| Crystal | Symmetry | Case | Method | Remark | Result |
|---|---|---|---|---|---|
| calcium magnesium titanium phosphide (CaMgTi2P4) | #123 | - | MACE-MPA-0 (machine-learned potential) | without LO-TO splitting | highest phonon wavenumber at q = 0 (without LO–TO splitting) 422 cm-1 |
| manganese iridium cobalt germanide (Mn2IrCoGe2) | #187 | +1% (0001) biaxial strain | MACE-MPA-0 (machine-learned potential) | - | energy difference ΔE with respect to the unstrained lattice 3.424 meV per atom; direction-averaged in-plane stress σ_ip (positive for tension) 3.948 GPa |
| PbCd5S2Se4 | #8 | [010] axis strained by +1.5%, remaining dimensions unchanged | LDA | - | electron band mass 0.18 m_0 |
| Si2GeO6 | C222 | -1% biaxial strain in the (010) plane | LDA | - | electron band mass 0.55 m_0 |